formula	space group	method	result
C$_{6}$H$_{5}$N$_{3}$	#11	r2SCAN+rVV10	effective electron mass at 2° to the a direction 2.9 m0; effective electron mass in the b direction 16 m0; effective electron mass at 2° to the ab-plane normal 32 m0
O$_{9}$Sc$_{2}$Ti$_{4}$	#9	r2SCAN+U	effective electron mass at 5° to the a direction 4.2 m0; effective electron mass in the b direction 5.6 m0; effective electron mass at 5° to the ab-plane normal 14 m0